Simulation summary

According to PBE0-D3(BJ)/SMD//B3LYP-D4, Si(OH)3–OSi(OH)2F + H2O (aqueous Si–O cleavage assisted by H3PO4, SiO2 cluster model) (3 further explicit waters, etchant at 1 mol/L, associative path) (remark: this method missed its lab check) has a Gibbs energy barrier at 25 °C (largest rise from the reactants or any minimum reached first) of 69.6 kJ/mol and a log10 of the Eyring rate per bond in s⁻¹ (25 °C, 1 mol/L of etchant) of 0.6.
According to ωB97M-V/C-PCM//B3LYP-D4, the aqueous-phase hydrolysis of the Si-O linkage by water in the Si(OSiH3)(OH)2-OSiH3 cluster representing SiO2 (2 further explicit waters, in pure water, associative path) (remark: this method missed its lab check) has a Gibbs energy barrier at 25 °C (largest rise from the reactants or any minimum reached first) of 98.1 kJ/mol and a log10 of the Eyring rate per bond in s⁻¹ (25 °C, in pure water) of -4.4.
According to r2SCAN-D4/SMD//B3LYP-D4, the aqueous cleavage of the Ga-O bond of Ga(OH)2(H2O)-OSn(OH)3 (a cluster model of an oxide of In, Ga, Zn or Sn, such as IGZO or ITO) by oxalic acid (3 further explicit waters, etchant at 1 mol/L, a path on which the metal first binds the new group) (remark: this method missed its lab check; the metal has fewer neighbors than in many solids, so may react far more easily than its film; the metal may hold too few waters; ωB97M-V's barriers on metals are below measured ones; forms with a further bridge, which can be much lower, were left out) has a Gibbs energy barrier at 25 °C (largest rise from the reactants or any minimum reached first) of 49.5 kJ/mol and a log10 of the Eyring rate per bond in s⁻¹ (25 °C, 1 mol/L of etchant) of 4.1.
According to ωB97M-V/SMD//B3LYP-D4, the wet-etch reaction in which aqueous F⁻ breaks the Si-Si bond of silicon modeled as a SiH(SiH3)2-SiH3 cluster (2 further explicit waters, etchant at 1 mol/L, associative path) (remark: this method missed its lab check) has a Gibbs energy barrier at 25 °C (largest rise from the reactants or any minimum reached first) of 94.4 kJ/mol, a log10 of the Eyring rate per bond in s⁻¹ (25 °C, 1 mol/L of etchant) of -3.7 and a log10 of the second-order Eyring rate constant per bond in L mol⁻¹ s⁻¹ (25 °C, dilute limit) of -3.7.
At the ωB97M-V/SMD//B3LYP-D4 level, the Ga-N bond cleavage of GaF2(H2O)-NHGa(OH)2(H2O) by aqueous H2O2 on a path conserving the O-O bond of H2O2, with GaF2(H2O)-NHGa(OH)2(H2O) a cluster model of GaN (3 further explicit waters, etchant at 1 mol/L, a path on which the metal first binds the new group) (remark: this method missed its lab check; the metal has fewer neighbors than in many solids, so may react far more easily than its film; the metal may hold too few waters; ωB97M-V's barriers on metals are below measured ones; forms with a further bridge, which can be much lower, were left out) shows a Gibbs energy barrier at 25 °C (largest rise from the reactants or any minimum reached first) of 72.6 kJ/mol and a log10 of the Eyring rate per bond in s⁻¹ (25 °C, 1 mol/L of etchant) of 0.1.
At the LC-ωPBE-D3(BJ)/SMD//B3LYP-D4 level, Si–Si bond cleavage in the silicon cluster model SiH3-SiH3 by HF in water (no further explicit waters, etchant at 1 mol/L, direct path with no adduct) (remark: this method missed its lab check) shows a Gibbs energy barrier at 25 °C (largest rise from the reactants or any minimum reached first) of 189.6 kJ/mol and a log10 of the Eyring rate per bond in s⁻¹ (25 °C, 1 mol/L of etchant) of -20.4.
According to LC-ωPBE-D3(BJ)/SMD//B3LYP-D4, HF-induced Si–O bond scission in Si(CH3)F2–OSiH3 (low-k OSG cluster model) in water (3 further explicit waters, etchant at 1 mol/L, associative path) (remark: this method missed its lab check) has a Gibbs energy barrier at 25 °C (largest rise from the reactants or any minimum reached first) of 54.3 kJ/mol and a log10 of the Eyring rate per bond in s⁻¹ (25 °C, 1 mol/L of etchant) of 3.3.
At the LC-ωPBE-D3(BJ)/SMD//B3LYP-D4 level, the aqueous reaction in which H2O2 oxidizes SiH(OH)2-H at its Si–H bond (3 further explicit waters, etchant at 1 mol/L, a second alternative to the lowest path found, multistep oxidation) (remark: this method missed its lab check) shows a Gibbs energy barrier at 25 °C (largest rise from the reactants or any minimum reached first) of 150.4 kJ/mol.
According to r2SCAN-D4/SMD//B3LYP-D4, the aqueous cleavage of the Si-Si bond of SiH2-Si on an edge of a ten-atom cage cut from silicon and capped with H, as on a (100) face (a cluster model of silicon) by OH⁻ with N(CH3)4⁺ (3 further explicit waters, etchant at 1 mol/L, its parts already together, associative path) (remark: this method missed its lab check) has a Gibbs energy barrier at 25 °C (largest rise from the reactants or any minimum reached first) of 45.1 kJ/mol and a log10 of the Eyring rate per bond in s⁻¹ (25 °C, 1 mol/L of preassociated etchant) of 4.9.
According to ωB97M-V/SMD//B3LYP-D4, the aqueous cleavage of the Si-H bond of Si-H on the dimer of a nine-atom cage cut from Si(100) and capped with H (a cluster model of silicon) by F⁻ with NH4⁺ (3 further explicit waters, etchant at 1 mol/L, its parts already together, associative path) (remark: this method missed its lab check) has a Gibbs energy barrier at 25 °C (largest rise from the reactants or any minimum reached first) of 121.3 kJ/mol and a log10 of the Eyring rate per bond in s⁻¹ (25 °C, 1 mol/L of preassociated etchant) of -8.5.
According to LC-ωPBE-D3(BJ)/SMD//B3LYP-D4, the Ge-Si hydrolysis step in acidic wet etching of SiGe (modeled by the GeH(SiH3)(OH)-SiH3 cluster) with aqueous H3O⁺ (3 further explicit waters, etchant at 1 mol/L, direct path with no adduct) (remark: this method missed its lab check; a structure keeps a stray imaginary mode; probably too high, as the hydronium must stay beside the bond; ωB97M-V's barriers for Ge and SiGe are far above those from measured etch rates) has a Gibbs energy barrier at 25 °C (largest rise from the reactants or any minimum reached first) of 194.6 kJ/mol and a log10 of the Eyring rate per bond in s⁻¹ (25 °C, 1 mol/L of etchant) of -21.3.
At the ωB97M-V/SMD//B3LYP-D4 level, the cleavage of the Hf–O bond by HF in water for the Hf(OH)3-OHf(OH)3 cluster model of HfO2 (2 further explicit waters, etchant at 1 mol/L, an alternative to the lowest path found, a path on which the metal first binds the new group) (remark: this method missed its lab check; the metal has fewer neighbors than in many solids, so may react far more easily than its film; the metal may hold too few waters; ωB97M-V's barriers on metals are below measured ones; forms with a further bridge, which can be much lower, were left out) shows a Gibbs energy barrier at 25 °C (largest rise from the reactants or any minimum reached first) of 53.6 kJ/mol.